Calculated properties

We ran LDA on the (10-11) facet of Au3Rb3Zn4 (space group P-3m1) and found that its surface energy is 0.61 J/m².
When PbSe2Sn2Te (space group Pnma) is calculated with r²SCAN+rVV10, the energy above competing phases is 28 meV/atom.
We ran GGA-PBEsol on the (010) surface of Ta3Sn (space group Cmcm) and found that its surface energy is 1.11 J/m².
When CSSc2 (space group P63/mmc) is calculated with r²SCAN, the density is 3.62 g/cm³, the cohesive energy is 6.20 eV/atom and the states at Fermi level is 0.015 per eV per atom.
When Al4C4Th (space group I4/m) is calculated with r²SCAN, the shear modulus is 113 GPa and the Young's modulus is 279 GPa.
We ran r²SCAN on B2 GaNi (space group Pm-3m) and found that its shear modulus is 51 GPa and its Young's modulus is 140 GPa.
When Ru3Sb3Sn4 (space group Im-3m) is calculated with r²SCAN with spin-orbit coupling, the inversion energy by r2SCAN (negative if inverted) is 0.60 eV.
We ran HSE on BeCu2S4Si (space group I-4) and found that its calculated band gap is 3.06 eV.
We ran Boltzmann equation in PET-MAD, on a structure that the potential relaxed and DFT didn't on Al2As3InSeZn (space group Cm) (temperature: 300) and found that its mean lattice thermal conductivity at 300 K by the Boltzmann equation in a learned potential is 12.30 W/(m K), its lattice thermal conductivity in its best direction at 300 K by the Boltzmann equation in a learned potential is 13.27 W/(m K), its lattice thermal conductivity in its worst direction at 300 K by the Boltzmann equation in a learned potential is 11.19 W/(m K), its ratio of the best direction's lattice thermal conductivity to the worst's at 300 K by the Boltzmann equation in a learned potential is 1.19, its mean lattice thermal conductivity with one isotope of each element at 300 K by the Boltzmann equation in a learned potential is 12.48 W/(m K) and its mean width of the phonons, as a share of their frequency, at 300 K by the Boltzmann equation in a learned potential is 0.80 %.
We ran r²SCAN on B2BeC2 (space group Pmmn) and found that its net magnetic moment is 0.00 μB per atom.
We ran MPB, on r²SCAN+rVV10 with the gap of HSE06 on In4Te7Se3 (space group Pm) and found that its least pitch of two waveguides at 1550 nm is 917 nm.
We ran PBEsol, with the gap widened to HSE06's on AlCu2GaSe4 (space group I-4) (carriers: electrons) and found that its electronic permittivity with the gap widened to HSE06's is 7.4 and its static permittivity with the gap widened to HSE06's is 9.6.